{"compound": "cubic Ba2YFeO6", "space_group": "Fm-3m", "method": "r²SCAN+U", "Ba 5p orbital occupancy per atom": 5.9, "mean energy of the filled barium 5p states measured from the valence band edge [eV]": -10.50, "Y 4d orbital occupancy per atom": 1.4, "mean energy of the filled yttrium 4d states measured from the valence band edge [eV]": -2.65, "Fe 3d orbital occupancy per atom": 5.6, "mean energy of the filled iron 3d states measured from the valence band edge [eV]": -5.48}
{"compound": "rhombohedral Ce3UN6", "space_group": "R-3", "method": "DFT (r2SCAN)", "U 5f orbital occupancy per atom": 2.6, "mean energy of the filled uranium 5f states measured from the valence band edge [eV]": -1.20, "N 2p orbital occupancy per atom": 3.7, "mean energy of the filled nitrogen 2p states measured from the valence band edge [eV]": -1.62}
{"compound": "monoclinic Fe2VO3(PO4)", "space_group": "Cm", "method": "r²SCAN+U", "O 2p orbital occupancy per atom": 5.0, "mean energy of the filled oxygen 2p states measured from the valence band edge [eV]": -4.72}
{"compound": "monoclinic Pd8AsTe2", "space_group": "C2/m", "method": "DFT (r2SCAN)", "Pd 4d orbital occupancy per atom": 9.3, "centre of gravity of the occupied Pd 4d states with respect to the Fermi energy [eV]": -2.96, "As 4s orbital occupancy per atom": 1.6, "centre of gravity of the occupied As 4s states with respect to the Fermi energy [eV]": -12.20, "As 4p orbital occupancy per atom": 3.4, "centre of gravity of the occupied As 4p states with respect to the Fermi energy [eV]": -4.89}
{"compound": "cubic tin tungstate", "method": "DFT (r2SCAN)", "Sn 5s orbital occupancy per atom": 1.7, "mean energy of the filled tin 5s states measured from the valence band edge [eV]": -3.08, "Sn 5p orbital occupancy per atom": 1.0, "mean energy of the filled tin 5p states measured from the valence band edge [eV]": -3.31, "W 5d orbital occupancy per atom": 3.2, "mean energy of the filled tungsten 5d states measured from the valence band edge [eV]": -4.67}
{"compound": "tetragonal BaLa2Mn6Si6", "space_group": "I4/mmm", "method": "DFT (r2SCAN)", "Ba 5p orbital occupancy per atom": 6.0, "centre of gravity of the occupied Ba 5p states with respect to the Fermi energy [eV]": -13.27, "La 5d orbital occupancy per atom": 2.3, "centre of gravity of the occupied La 5d states with respect to the Fermi energy [eV]": -2.92, "La 4f orbital occupancy per atom": 0.2, "centre of gravity of the occupied La 4f states with respect to the Fermi energy [eV]": -2.00}
{"compound": "hexagonal GdHPo", "space_group": "P-6m2", "method": "DFT (r2SCAN)", "Po 6p orbital occupancy per atom": 4.4, "mean energy of the filled polonium 6p states measured from the valence band edge [eV]": -1.92}
{"compound": "LaCo3Cu2", "space_group": "P6/mmm", "method": "DFT (r2SCAN)", "Cu 3d orbital occupancy per atom": 9.7, "centre of gravity of the occupied Cu 3d states with respect to the Fermi energy [eV]": -3.41}
{"compound": "rhombohedral Ba2GeIr3O12", "space_group": "R-3m", "method": "DFT (r2SCAN)", "Ba 5p orbital occupancy per atom": 5.9, "centre of gravity of the occupied Ba 5p states with respect to the Fermi energy [eV]": -12.40, "Ge 4s orbital occupancy per atom": 0.5, "centre of gravity of the occupied Ge 4s states with respect to the Fermi energy [eV]": -8.78, "Ge 4p orbital occupancy per atom": 0.9, "centre of gravity of the occupied Ge 4p states with respect to the Fermi energy [eV]": -6.07}
{"compound": "orthorhombic TiVB2", "space_group": "Amm2", "method": "DFT (r2SCAN)", "Ti 3d orbital occupancy per atom": 2.9, "centre of gravity of the occupied Ti 3d states with respect to the Fermi energy [eV]": -2.09, "V 3d orbital occupancy per atom": 3.9, "centre of gravity of the occupied V 3d states with respect to the Fermi energy [eV]": -1.88, "B 2p orbital occupancy per atom": 2.6, "centre of gravity of the occupied B 2p states with respect to the Fermi energy [eV]": -3.83}
{"compound": "triclinic C9H11AlO2Se", "space_group": "P-1", "method": "r²SCAN+rVV10", "O 2p orbital occupancy per atom": 4.7, "mean energy of the filled oxygen 2p states measured from the valence band edge [eV]": -4.87, "Se 4p orbital occupancy per atom": 3.8, "mean energy of the filled selenium 4p states measured from the valence band edge [eV]": -2.12}
{"compound": "rhombohedral La3Rh2", "space_group": "R-3", "method": "DFT (r2SCAN)", "La 5d orbital occupancy per atom": 2.1, "centre of gravity of the occupied La 5d states with respect to the Fermi energy [eV]": -2.03, "La 4f orbital occupancy per atom": 0.2, "centre of gravity of the occupied La 4f states with respect to the Fermi energy [eV]": -1.88, "Rh 4d orbital occupancy per atom": 8.4, "centre of gravity of the occupied Rh 4d states with respect to the Fermi energy [eV]": -2.43}
{"compound": "monoclinic RhAu3Zn6", "space_group": "P2_1/m", "method": "DFT (r2SCAN)", "Rh 4d orbital occupancy per atom": 8.9, "centre of gravity of the occupied Rh 4d states with respect to the Fermi energy [eV]": -2.41, "Au 5d orbital occupancy per atom": 9.8, "centre of gravity of the occupied Au 5d states with respect to the Fermi energy [eV]": -5.22, "Zn 3d orbital occupancy per atom": 10, "centre of gravity of the occupied Zn 3d states with respect to the Fermi energy [eV]": -7.78}
{"compound": "hexagonal CeCo4B", "space_group": "P6/mmm", "method": "DFT (r2SCAN)", "Ce 5d orbital occupancy per atom": 2.7, "centre of gravity of the occupied Ce 5d states with respect to the Fermi energy [eV]": -3.02, "Ce 4f orbital occupancy per atom": 1.1, "centre of gravity of the occupied Ce 4f states with respect to the Fermi energy [eV]": -0.93, "Co 3d orbital occupancy per atom": 7.8, "centre of gravity of the occupied Co 3d states with respect to the Fermi energy [eV]": -2.38}
{"compound": "cubic LaScF6", "space_group": "Fm-3m", "method": "DFT (r2SCAN)", "La 5d orbital occupancy per atom": 0.8, "mean energy of the filled lanthanum 5d states measured from the valence band edge [eV]": -1.50, "La 4f orbital occupancy per atom": 0.2, "mean energy of the filled lanthanum 4f states measured from the valence band edge [eV]": -0.87, "Sc 3d orbital occupancy per atom": 1.0, "mean energy of the filled scandium 3d states measured from the valence band edge [eV]": -1.59}
{"compound": "tetragonal ordered MgIn0.8Ga0.2", "space_group": "P4/mmm", "method": "DFT (r2SCAN)", "Ga 4p orbital occupancy per atom": 2.8, "centre of gravity of the occupied Ga 4p states with respect to the Fermi energy [eV]": -2.90}